(022̄1) Sr₂F₅ surface (R3̄m) / r2SCAN+rVV10 / γ_surf: 0.44 J/m²